Calculated properties

Ca₄ScRh₆P₆ (space group Im3̄m)
functional: a learned potential, quasi-harmonic to first order, on a structure that the potential relaxed and DFT didn't
thermal expansion along c at 300 K by a learned potential: 9.7 10⁻⁶/K

LiCuZrI₆ (space group P3)
functional: r2SCAN+D4
electron effective mass: 2.29 electron masses

BaZnIn₃ (space group I4mm)
functional: r2SCAN
phonon-limited resistivity at 300 K: 19.8 μΩ cm

SrSn2P2 (space group P-3m1)
functional: HSE06
formation energy: -0.52 eV per atom